First-principles data

SnSSe, neutral antisite sulfur on the selenium sublattice (S_{Se}) in a sheet, 24-atom supercell by r2SCAN -> IP 6.73 eV
UBC(100) (Cmcm, No. 63), 5.4 Å thick film by SG4 -> density of electronic states g(E) within roughly 0.2 eV on either side of the Fermi level 1.397 states/eV per atom
SrZnO2 (Pna2_1, No. 33), nitrogen substituting for oxygen (N_{O}) (site 1 of 2), 1-in-16 replacement by PBEsol (remark: doubtful: it relaxed to a cell whose proportions differ from the given one's by over 8%) -> total spin moment ms of the cell 1 μ_B, maximum local spin moment 0.602 μ_B
Hg2Zn3Se4Te (R3m, No. 160) by r2SCAN+D4 -> theoretical direct gap Eg,dir 0.186 eV